Crystal  Space group  Method  Volume per atom [A^3/atom]
Ti₂Zn₃Ge  Cmcm, orthorhombic  r2SCAN  14.9
SrAg₂F₄  I4/mmm, tetragonal  r2SCAN  14.6
Sc₂Te₂Se  C2/c, monoclinic  r²SCAN+rVV10  27.8
BaSnNbN₃  P2₁/c, monoclinic  r2SCAN  17.4
NaMnScO₃  R3m, rhombohedral  r²SCAN+U  12.1
AgZn₃ScSe₅  Pmn2₁, orthorhombic  r²SCAN+rVV10  22.3
Na₃CrF₅  Cm, monoclinic  r²SCANh  13.1
Ti₂SnO₅  P2₁/m, monoclinic  r²SCAN+rVV10  13.0
CuNiHfO₄  Pc, monoclinic  r²SCAN+U  10.8
YAg₃PdO₄  P-1, triclinic  r2SCAN  15.0
FeCl₂F  Immm, orthorhombic  r²SCAN+U+rVV10  20.8
Ba3IrO5  Immm  r2SCAN  16.7
Co₄GaGe₃  R3, rhombohedral  r2SCAN  12.2
NbFeNiAs  Pmm2, orthorhombic  r²SCAN+rVV10  14.2
GeSe₂S  Cc, monoclinic  r2SCAN  27.3
Zr₃C  Fddd, orthorhombic  r2SCAN  19.4
Zn3MnVN4  C2  r2SCAN  12.0
Cu₂AuGe  P2₁/m, monoclinic  r2SCAN  14.8
SnNbF₆  C2/m, monoclinic  HSE06+D3  13.2
Rb₃NiO₂  P4₁2₁2, tetragonal  r2SCAN  23.8
Ca₃Bi₂O  Cmcm, orthorhombic  r²SCAN+rVV10  26.3
NaMgTiTaO₆  R3, rhombohedral  PBEsol  10.9
Os₁₂Ir₅B₁₇  P-6m2, hexagonal  r2SCAN  10.4
Cd3IrO6  P-31c  r2SCAN  13.4
NiCoVO5  C2/c  r²SCAN+U  11.7
ZrSnGe  P4/mmm, tetragonal  r2SCAN  23.6
Nb3Ru  P4/mmm  r2SCAN  16.7
PdAg₂  P-3m1, trigonal  r2SCAN  16.4
Ca3N2  R-3c  r2SCAN  18.1
HfO(NO3)2  P-1  r²SCAN+rVV10  11.7
Zn₃WO₅  Pmc2₁, orthorhombic  r2SCAN  11.2
MnV11N6H2  Imm2  r2SCAN  9.5